Computed values

PBEsol run on Pb₂CdSnS₄ (Pmm2), point defect Sn_Pb⁰ (site 1 of 2), 32-atom supercell, referenced to the pure elements finished: E_f = 0.15 eV
PBEsol run on K2ScTlI6 (R3), Te substituting for I (site 2 of 2), 1 in 24 finished: ΔE_sub = 2.17 eV
r2SCAN run on SrLa2Ni9 (R-3m), neutral Ni vacancy (site 2 of 3), 36-atom cell (remark: doubtful) finished: total spin moment ms of the cell = 4.458 μ_B
r2SCAN run on MgCdZn2O4 (I-42m), neutral Cd vacancy, 32-atom cell finished: total spin moment ms of the cell = 2 μ_B, largest local magnetic moment (spin contribution) = 0.397 μ_B
MS0 run on Ti₈Mn₂Co₃Rh₃ (I4/mmm) (remark: doubtful) finished: net magnetization = 0.23 μB per atom
r2SCAN+D3(BJ) run on Hf3SnSe6Te2 (Cm), sheet, 1 layer finished: average nearest-neighbor distance ⟨dNN⟩ = 2.702 Å, vertical distance between the top and bottom atoms = 3.471 Å, lattice constant a = 3.814 Å, cell parameter along the b axis = 13.41 Å
r2SCAN+D3(BJ) run on W₃MoS₄Se₂Te₂ (P3m1), point defect Se_S⁰ (site 3 of 4), 48-site supercell finished: mean outward NN displacement Δr around the defect = 0.034 Å, greatest distance moved by any host atom = 0.036 Å
vdW-DF3-opt1 run on ScHfZnIn (P4mm), (110) face, t_film = 8.9 Å (remark: doubtful: it includes the strain energy of another functional's geometry) finished: surface energy = 1.47 J m-2
PET-MAD-S 1.6 (machine-learned potential) run on BaMo3Te3 (P63/m), (0001) surface, 6.8 Å film finished: surface energy = 0.87 J m-2
r2SCAN+D3(BJ) run on TaMoSe₃Te (Cm), sheet, number of layers: 1 finished: VBM depth below vacuum = 5.36 eV
mBEEF run on Ta₅Ti₃C₈ (R3m), point defect P_C (site 2 of 8), 12.5% P doping finished: D(E) averaged from about 0.4 eV below to about 0.4 eV above EF = 0.349 states/eV per atom
BEEF-vdW run on Nb₁₁Mo (Cmmm), (010) face, t_film = 6.9 Å finished: work function φ = 4.77 eV
PBEsol+SOC run on Ag₂ZnI₄ (Pmn2₁), point defect Fe_Zn, 1 in every 4 substituted finished: total spin moment ms of the cell = 3.988 μ_B, largest local magnetic moment (spin contribution) = 3.273 μ_B, maximum absolute m_orb over all atomic sites = 0.136 μ_B
PBEsol run on Ti₂VMo₅N₄ (Pmm2), point defect Ti_Mo⁰ (site 1 of 5), 24-atom supercell, referenced to the pure elements finished: E_f = -1.52 eV
r2SCAN run on Ti₆AuAs₂ (P31m), point defect Cᵢ⁰, 27-atom supercell, referenced to the pure elements finished: E_f = 0.76 eV
optB88-vdW run on ZnGaBi (F-43m), point defect Zn_Bi⁰, 24-atom supercell, referenced to the pure elements (remark: doubtful: it includes the strain energy of another functional's geometry) finished: E_f = 0.10 eV